Simulation summary

| compound | symmetry | system | theory | remark | metastable transition level ε(2−/−) measured from the VBM [eV] |
|---|---|---|---|---|---|
| monoclinic HfO2 | P2_1/c, monoclinic | strontium–scandium complex (Sr(Hf)–Sc(Hf)) | PBE0 | the host may rearrange around Sc_Hf–Sr_Hf(-1) | 2.10 |